Calculated properties

Crystal  Space group  Functional  Result
Mg₂PtSi  P6₃/mmc  HSE06+D3  mass density 7.08 g cm⁻³
AlAsSZn  R3m  r2SCAN meta-GGA  mass density 3.89 g cm⁻³; formation energy ΔE_cp relative to the most competing phases 3 meV per atom; atomization energy per atom 3.52 eV/atom
MgBe7Te8  F-43m  r²SCAN+rVV10  mass density 4.84 g cm⁻³; formation energy ΔE_cp relative to the most competing phases 48 meV per atom; atomization energy per atom 3.55 eV/atom
Ga₂Li  P6₂22  r2SCAN meta-GGA  mass density 5.02 g cm⁻³; formation energy ΔE_cp relative to the most competing phases 133 meV per atom; atomization energy per atom 2.58 eV/atom; electronic DOS g(E_F) 0.29 per eV per atom
SbTe4  P21/m  rev-vdW-DF2  mass density 6.48 g cm⁻³; formation energy ΔE_cp relative to the most competing phases 32 meV per atom; electronic DOS g(E_F) 0.36 per eV per atom
Cd₃STe₂  Cmc2₁  r2SCAN meta-GGA  mass density 5.48 g cm⁻³; formation energy ΔE_cp relative to the most competing phases 16 meV per atom; atomization energy per atom 2.41 eV/atom
La₂NiS₂Se₂  I4/mmm  DFT (PBEsol)  mass density 6.18 g cm⁻³; formation energy ΔE_cp relative to the most competing phases 42 meV per atom; electronic DOS g(E_F) 0.26 per eV per atom
SrAl2GeO6  P21/c  r2SCAN meta-GGA  mass density 4.46 g cm⁻³; formation energy ΔE_cp relative to the most competing phases 31 meV per atom; atomization energy per atom 5.88 eV/atom